When CrFePt2 in I-4m2 is calculated with r2SCAN, the interband contribution to ε2 at 3 eV is 20 and the interband contribution to ε2 at 5 eV is 7.2.
We ran r2SCAN on TbRuSi in Pnma and found that its volume-normalized absorption cross section of a small nanosphere in water (400–700 nm) is 13 μm²/μm³ and its volume-normalized absorption cross section of a small nanosphere in water (700–1350 nm) is 5.4 μm²/μm³.
We ran r2SCAN on Ti4Nb3Pd in Pmmm (remark: metallic, and in good metals electrons carry most of the heat) and found that its Pugh's ductility index (B/G) is 5.54, its longitudinal wave speed cL is 4.85 km s⁻¹, its vt is 1.85 km s⁻¹, its mean sound speed is 2.10 km s⁻¹, its Debye temperature is 244 K and its κ_min is 0.72 W/m·K.
When CrIr2Zn2 in I4/mmm is calculated with r2SCAN, the atomic volume is 13.6 Å³/atom.